Calculated properties

According to r2SCAN meta-GGA, Li1 Rh4 Sb4 Ta3 (I-42m) has a CBM effective mass of 0.50 m_0.

According to r2SCAN+U, Co1 Cu2 O24 P6 Ti3 (P1) has an electric field gradient V_zz at Co of 9.49 ×10²¹ V/m², an EFG asymmetry parameter η at the Co site of 0.20, a magnitude of C_Q(Co) of 96.4 MHz and a maximum cobalt nuclear quadrupole resonance (NQR) frequency of 20.6 MHz.

At the r2SCAN meta-GGA level, Os4 Si14 Y5 (P21/c) shows an Y 4d PDOS at E_F (states/eV/Y atom) of 0.44, an Os 5d PDOS at E_F (states/eV/Os atom) of 0.46 and a Si 3p PDOS at E_F (states/eV/Si atom) of 0.19.

According to r2SCAN meta-GGA, LaMnInS3 (Pnma) has a DOS effective mass m_d* of the conduction band of 5.0 m_0, an effective density of states in the conduction band at 300 K of 2.8e+20 cm⁻³, an energy separation to the next conduction band of the same spin of 0.00 eV, a hole mass of 2.2 m_0, a hole DOS effective mass of 3.0 m_0 and an effective density of states for holes at T = 300 K of 1.3e+20 cm⁻³.